Simulation summary

According to r2SCAN, Sr$_2$Ta$_2$O$_7$ (C2/m, no. 12) has a magnitude of C$_Q$(Ta) of 1381 MHz and a maximum tantalum nuclear quadrupole resonance (NQR) frequency of 295 MHz.